{"compound": "F1 H2 In1 O2", "space_group": "No. 31", "method": "HSE06+D3", "E_form [eV per atom]": -1.61}